## PdZn, thin film exposing the (101) face, about 9 Å thick, with Hg for the outermost Zn
DFT-PBE results
density of electronic states g(E) within roughly 0.2 eV on either side of the Fermi level: 0.290 states/eV per atom

## trigonal Al2GaN3 in P3m1
DFT (LDA) results
a-axis length: 3.112 Å
c lattice constant: 15.08 Å

## monoclinic LuMg8Rb2Sb8Y in C2/m
DFT-PBE results
remark: doubtful: it includes the strain energy of another functional's geometry
mixing energy relative to RbMg4LuSb4 and RbMg4YSb4 in the P2/m structure: 0.166 meV per atom

## trigonal Al2AsInP2 in P3m1, neutral O interstitial, 24-atom cell, from the pure elements
revPBE results
remark: doubtful: it includes the strain energy of another functional's geometry
ΔE_f: -1.68 eV